{"compound": "FeMnSSe(11-20) surface", "space_group": "R3m, rhombohedral", "system": "film thickness 3.5 Å", "method": "GGA-PBEsol", "average nearest-neighbor distance [Å]": 2.251, "slab thickness d between the centres of the outermost atoms [Å]": 3.064, "shortest interatomic distance d_min [Å]": 2.171}
{"compound": "TlAg3", "space_group": "Fm-3m, cubic", "method": "GGA-PBEsol", "atomic volume [Å3/atom]": 18.6}
{"compound": "V2CN", "space_group": "P4/mmm, tetragonal", "method": "r2SCAN meta-GGA", "density of states within about 0.4 eV of the Fermi energy [states/eV per atom]": 0.656}
{"compound": "TeSe3", "space_group": "Im-3m, cubic", "method": "PBE+D3", "remark": "doubtful", "mixing energy relative to Te and Se in the Pm-3m structure [meV per atom]": -7.432}
{"compound": "BiSbTe3", "space_group": "R3m, rhombohedral", "system": "neutral V_Sb, supercell size: 35 atoms", "method": "DFT-LDA", "calculated largest spacing between adjacent energy levels near the Fermi level [eV]": 0.329, "calculated occupied-unoccupied gap [eV]": 0.000}
{"compound": "BaNCSCl(010) surface", "space_group": "P21/m, monoclinic", "system": "film thickness 4.6 Å", "method": "HSE06@PBE", "calculated band gap [eV]": 5.37}
{"compound": "LaMnRuSi2", "space_group": "I-4m2", "system": "(100) surface, 4.1 Å film", "method": "PET-OMat-S (machine-learned potential)", "surface energy per unit area [J m-2]": 1.66}
{"compound": "AuCu3Sn4", "space_group": "C2/m", "method": "r2SCAN meta-GGA", "remark": "doubtful: it includes the strain energy of another functional's geometry", "formation enthalpy [eV per atom]": -0.03}
{"compound": "ordered In0.5Al0.5As0.5Sb0.5", "space_group": "P3m1, trigonal", "system": "neutral V_Sb, supercell size: 36 atoms", "method": "GGA-PBEsol", "mean outward relaxation of the nearest neighbours around the defect [Å]": -0.265, "maximum host-atom displacement [Å]": 0.932}
{"compound": "ordered Cd0.5Hg0.5Se0.25Te0.75(11-20) surface", "space_group": "R3m, rhombohedral", "system": "film thickness 9.3 Å", "method": "GGA-PBE", "calculated smallest valence-to-conduction band gap at the same k-point [eV]": 0.910}
{"compound": "ScTaO4", "space_group": "C2/m, monoclinic", "method": "rSCAN", "electron band mass [m_e]": 0.95}
{"compound": "ordered PbSe0.6Te0.4(100) surface", "space_group": "C2/m, monoclinic", "system": "film thickness 12.7 Å", "method": "GGA-PBEsol", "valence band maximum below the vacuum level [eV]": 4.83}